Computed values

Cd4Se3S (space group Pmn21) by AMSET without the carriers' screening of phonons (r²SCAN's bands fitted to HSE06's, with spin-orbit coupling) => share of polar phonons in the pure crystal's scattering of electrons at 600 K 96 %, ratio of the best axis's peak power factor with electrons at 600 K by AMSET to the worst axis's at that doping 1.1, peak power factor with electrons at 600 K by AMSET along the best axis 3.8 μW/(cm K²), conductivity with 10¹⁹ electrons per cm³ at 600 K by AMSET 157 S/cm, mobility with 10¹⁹ electrons per cm³ at 600 K by AMSET 98 cm²/(V s)
BiScSe3 (space group P2_1/m) by AMSET without the carriers' screening of phonons (r²SCAN's bands fitted to HSE06's, with spin-orbit coupling) => share of polar phonons in the pure crystal's scattering of electrons at 600 K 97 %, ratio of the best axis's peak power factor with electrons at 600 K by AMSET to the worst axis's at that doping 8.3, peak power factor with electrons at 600 K by AMSET along the best axis 5.3 μW/(cm K²), conductivity with 10¹⁹ electrons per cm³ at 600 K by AMSET 21 S/cm, mobility with 10¹⁹ electrons per cm³ at 600 K by AMSET 13 cm²/(V s)
AgInS4Zn2 (space group I-42m) by AMSET without the carriers' screening of phonons (r²SCAN's bands fitted to HSE06's, with spin-orbit coupling) => share of polar phonons in the pure crystal's scattering of electrons at 600 K 96 %, ratio of the best axis's peak power factor with electrons at 600 K by AMSET to the worst axis's at that doping 1.0, peak power factor with electrons at 600 K by AMSET along the best axis 4.0 μW/(cm K²), conductivity with 10¹⁹ electrons per cm³ at 600 K by AMSET 112 S/cm, mobility with 10¹⁹ electrons per cm³ at 600 K by AMSET 70 cm²/(V s)
GeHg2Se4 (space group I-4) by AMSET without the carriers' screening of phonons (r²SCAN's bands fitted to HSE06's, with spin-orbit coupling) => share of polar phonons in the pure crystal's scattering of electrons at 600 K 97 %, ratio of the best axis's peak power factor with electrons at 600 K by AMSET to the worst axis's at that doping 1.2, peak power factor with electrons at 600 K by AMSET along the best axis 3.7 μW/(cm K²), conductivity with 10¹⁹ electrons per cm³ at 600 K by AMSET 176 S/cm, mobility with 10¹⁹ electrons per cm³ at 600 K by AMSET 110 cm²/(V s)
Bi3InSe6 (space group R3m) by AMSET without the carriers' screening of phonons (r²SCAN's bands fitted to HSE06's, with spin-orbit coupling) => share of polar phonons in the pure crystal's scattering of electrons at 600 K 92 %, ratio of the best axis's peak power factor with electrons at 600 K by AMSET to the worst axis's at that doping 1000, peak power factor with electrons at 600 K by AMSET along the best axis 5.1 μW/(cm K²), conductivity with 10¹⁹ electrons per cm³ at 600 K by AMSET 124 S/cm, mobility with 10¹⁹ electrons per cm³ at 600 K by AMSET 74 cm²/(V s)
AsBi2S2 (space group C2/m) by AMSET without the carriers' screening of phonons (r²SCAN's bands fitted to HSE06's, with spin-orbit coupling) => share of polar phonons in the pure crystal's scattering of electrons at 600 K 93 %, ratio of the best axis's peak power factor with electrons at 600 K by AMSET to the worst axis's at that doping 18.0, peak power factor with electrons at 600 K by AMSET along the best axis 28.9 μW/(cm K²), conductivity with 10¹⁹ electrons per cm³ at 600 K by AMSET 106 S/cm, mobility with 10¹⁹ electrons per cm³ at 600 K by AMSET 40 cm²/(V s)
InGeSe3 (space group P-31m) by AMSET without the carriers' screening of phonons (r²SCAN's bands fitted to HSE06's, with spin-orbit coupling) => share of polar phonons in the pure crystal's scattering of electrons at 600 K 97 %, ratio of the best axis's peak power factor with electrons at 600 K by AMSET to the worst axis's at that doping 1.6, peak power factor with electrons at 600 K by AMSET along the best axis 5.5 μW/(cm K²), conductivity with 10¹⁹ electrons per cm³ at 600 K by AMSET 177 S/cm, mobility with 10¹⁹ electrons per cm³ at 600 K by AMSET 111 cm²/(V s)
Ag2GeMgSe4 (space group I-4) by AMSET without the carriers' screening of phonons (r²SCAN's bands fitted to HSE06's, with spin-orbit coupling) => share of polar phonons in the pure crystal's scattering of electrons at 600 K 89 %, ratio of the best axis's peak power factor with electrons at 600 K by AMSET to the worst axis's at that doping 1.0, peak power factor with electrons at 600 K by AMSET along the best axis 4.8 μW/(cm K²), conductivity with 10¹⁹ electrons per cm³ at 600 K by AMSET 158 S/cm, mobility with 10¹⁹ electrons per cm³ at 600 K by AMSET 99 cm²/(V s)
Cu4HfSe4 (space group I-42m) by AMSET without the carriers' screening of phonons (r²SCAN's bands fitted to HSE06's, with spin-orbit coupling) => share of polar phonons in the pure crystal's scattering of electrons at 600 K 90 %, ratio of the best axis's peak power factor with electrons at 600 K by AMSET to the worst axis's at that doping 2.0, peak power factor with electrons at 600 K by AMSET along the best axis 27.0 μW/(cm K²), conductivity with 10¹⁹ electrons per cm³ at 600 K by AMSET 86 S/cm, mobility with 10¹⁹ electrons per cm³ at 600 K by AMSET 53 cm²/(V s)
Cu2GeS2Se2Zn (space group C2) by AMSET without the carriers' screening of phonons (r²SCAN's bands fitted to HSE06's, with spin-orbit coupling) => share of polar phonons in the pure crystal's scattering of electrons at 600 K 93 %, ratio of the best axis's peak power factor with electrons at 600 K by AMSET to the worst axis's at that doping 1.2, peak power factor with electrons at 600 K by AMSET along the best axis 12.9 μW/(cm K²), conductivity with 10¹⁹ electrons per cm³ at 600 K by AMSET 232 S/cm, mobility with 10¹⁹ electrons per cm³ at 600 K by AMSET 145 cm²/(V s)
α-KNO3 (space group Pnma) by AMSET without the carriers' screening of phonons (r²SCAN's bands fitted to HSE06's, with spin-orbit coupling) => share of polar phonons in the pure crystal's scattering of electrons at 600 K 99 %, ratio of the best axis's peak power factor with electrons at 600 K by AMSET to the worst axis's at that doping 2.6, peak power factor with electrons at 600 K by AMSET along the best axis 0.8 μW/(cm K²), conductivity with 10¹⁹ electrons per cm³ at 600 K by AMSET 1 S/cm, mobility with 10¹⁹ electrons per cm³ at 600 K by AMSET 0.0 cm²/(V s)
AsFeTe (space group P2_1/c) by AMSET without the carriers' screening of phonons (r²SCAN's bands fitted to HSE06's, with spin-orbit coupling) => share of polar phonons in the pure crystal's scattering of electrons at 600 K 81 %, ratio of the best axis's peak power factor with electrons at 600 K by AMSET to the worst axis's at that doping 4.4, peak power factor with electrons at 600 K by AMSET along the best axis 141.0 μW/(cm K²), conductivity with 10¹⁹ electrons per cm³ at 600 K by AMSET 23 S/cm, mobility with 10¹⁹ electrons per cm³ at 600 K by AMSET 14 cm²/(V s)
AgHg2AlTe4 (space group I-42m) by AMSET without the carriers' screening of phonons (r²SCAN's bands fitted to HSE06's, with spin-orbit coupling) => share of polar phonons in the pure crystal's scattering of electrons at 600 K 96 %, ratio of the best axis's peak power factor with electrons at 600 K by AMSET to the worst axis's at that doping 1.2, peak power factor with electrons at 600 K by AMSET along the best axis 3.8 μW/(cm K²), conductivity with 10¹⁹ electrons per cm³ at 600 K by AMSET 297 S/cm, mobility with 10¹⁹ electrons per cm³ at 600 K by AMSET 186 cm²/(V s)
As2In2Sr (space group P2/m) by AMSET without the carriers' screening of phonons (r²SCAN's bands fitted to HSE06's, with spin-orbit coupling) => share of polar phonons in the pure crystal's scattering of electrons at 600 K 97 %, ratio of the best axis's peak power factor with electrons at 600 K by AMSET to the worst axis's at that doping 3.2, peak power factor with electrons at 600 K by AMSET along the best axis 10.0 μW/(cm K²), conductivity with 10¹⁹ electrons per cm³ at 600 K by AMSET 254 S/cm, mobility with 10¹⁹ electrons per cm³ at 600 K by AMSET 158 cm²/(V s)
BaCu2GeS4 (space group P3_121) by AMSET without the carriers' screening of phonons (r²SCAN's bands fitted to HSE06's, with spin-orbit coupling) => share of polar phonons in the pure crystal's scattering of electrons at 600 K 95 %, ratio of the best axis's peak power factor with electrons at 600 K by AMSET to the worst axis's at that doping 1.1, peak power factor with electrons at 600 K by AMSET along the best axis 8.6 μW/(cm K²), conductivity with 10¹⁹ electrons per cm³ at 600 K by AMSET 38 S/cm, mobility with 10¹⁹ electrons per cm³ at 600 K by AMSET 24 cm²/(V s)
Al2CO (space group R-3m) by AMSET without the carriers' screening of phonons (r²SCAN's bands fitted to HSE06's, with spin-orbit coupling) => share of polar phonons in the pure crystal's scattering of electrons at 600 K 98 %, ratio of the best axis's peak power factor with electrons at 600 K by AMSET to the worst axis's at that doping 1.6, peak power factor with electrons at 600 K by AMSET along the best axis 3.9 μW/(cm K²), conductivity with 10¹⁹ electrons per cm³ at 600 K by AMSET 69 S/cm, mobility with 10¹⁹ electrons per cm³ at 600 K by AMSET 43 cm²/(V s)
aragonite CCaO3 by AMSET without the carriers' screening of phonons (r²SCAN's bands fitted to HSE06's, with spin-orbit coupling) => share of polar phonons in the pure crystal's scattering of electrons at 600 K 99 %, ratio of the best axis's peak power factor with electrons at 600 K by AMSET to the worst axis's at that doping 1.6, peak power factor with electrons at 600 K by AMSET along the best axis 1.3 μW/(cm K²), conductivity with 10¹⁹ electrons per cm³ at 600 K by AMSET 3 S/cm, mobility with 10¹⁹ electrons per cm³ at 600 K by AMSET 2 cm²/(V s)
CaCu2S2 (space group P-3m1) by AMSET without the carriers' screening of phonons (r²SCAN's bands fitted to HSE06's, with spin-orbit coupling) => share of polar phonons in the pure crystal's scattering of electrons at 600 K 97 %, ratio of the best axis's peak power factor with electrons at 600 K by AMSET to the worst axis's at that doping 1.3, peak power factor with electrons at 600 K by AMSET along the best axis 5.4 μW/(cm K²), conductivity with 10¹⁹ electrons per cm³ at 600 K by AMSET 92 S/cm, mobility with 10¹⁹ electrons per cm³ at 600 K by AMSET 57 cm²/(V s)
Sr5Cu2O8 (space group I4/mmm) by AMSET without the carriers' screening of phonons (r²SCAN's bands fitted to HSE06's, with spin-orbit coupling) => share of polar phonons in the pure crystal's scattering of electrons at 600 K 99 %, ratio of the best axis's peak power factor with electrons at 600 K by AMSET to the worst axis's at that doping 10.5, peak power factor with electrons at 600 K by AMSET along the best axis 3.3 μW/(cm K²), conductivity with 10¹⁹ electrons per cm³ at 600 K by AMSET 8 S/cm, mobility with 10¹⁹ electrons per cm³ at 600 K by AMSET 5 cm²/(V s)
ScSe3Y (space group Cmcm) by AMSET without the carriers' screening of phonons (r²SCAN's bands fitted to HSE06's, with spin-orbit coupling) => share of polar phonons in the pure crystal's scattering of electrons at 600 K 99 %, ratio of the best axis's peak power factor with electrons at 600 K by AMSET to the worst axis's at that doping 2.3, peak power factor with electrons at 600 K by AMSET along the best axis 7.9 μW/(cm K²), conductivity with 10¹⁹ electrons per cm³ at 600 K by AMSET 25 S/cm, mobility with 10¹⁹ electrons per cm³ at 600 K by AMSET 16 cm²/(V s)
CaAg2SnS4 (space group P-42m) by AMSET without the carriers' screening of phonons (r²SCAN's bands fitted to HSE06's, with spin-orbit coupling) => share of polar phonons in the pure crystal's scattering of electrons at 600 K 90 %, ratio of the best axis's peak power factor with electrons at 600 K by AMSET to the worst axis's at that doping 1.0, peak power factor with electrons at 600 K by AMSET along the best axis 4.0 μW/(cm K²), conductivity with 10¹⁹ electrons per cm³ at 600 K by AMSET 59 S/cm, mobility with 10¹⁹ electrons per cm³ at 600 K by AMSET 37 cm²/(V s)
AgAlCd2Se4 (space group I-42m) by AMSET without the carriers' screening of phonons (r²SCAN's bands fitted to HSE06's, with spin-orbit coupling) => share of polar phonons in the pure crystal's scattering of electrons at 600 K 95 %, ratio of the best axis's peak power factor with electrons at 600 K by AMSET to the worst axis's at that doping 1.0, peak power factor with electrons at 600 K by AMSET along the best axis 4.0 μW/(cm K²), conductivity with 10¹⁹ electrons per cm³ at 600 K by AMSET 147 S/cm, mobility with 10¹⁹ electrons per cm³ at 600 K by AMSET 92 cm²/(V s)
K3SbSe4 (space group R3c) by AMSET without the carriers' screening of phonons (r²SCAN's bands fitted to HSE06's, with spin-orbit coupling) => share of polar phonons in the pure crystal's scattering of electrons at 600 K 87 %, ratio of the best axis's peak power factor with electrons at 600 K by AMSET to the worst axis's at that doping 1.0, peak power factor with electrons at 600 K by AMSET along the best axis 1.2 μW/(cm K²), conductivity with 10¹⁹ electrons per cm³ at 600 K by AMSET 6 S/cm, mobility with 10¹⁹ electrons per cm³ at 600 K by AMSET 4 cm²/(V s)
CuMg2GaSe4 (space group I-42m) by AMSET without the carriers' screening of phonons (r²SCAN's bands fitted to HSE06's, with spin-orbit coupling) => share of polar phonons in the pure crystal's scattering of electrons at 600 K 96 %, ratio of the best axis's peak power factor with electrons at 600 K by AMSET to the worst axis's at that doping 1.1, peak power factor with electrons at 600 K by AMSET along the best axis 4.7 μW/(cm K²), conductivity with 10¹⁹ electrons per cm³ at 600 K by AMSET 139 S/cm, mobility with 10¹⁹ electrons per cm³ at 600 K by AMSET 87 cm²/(V s)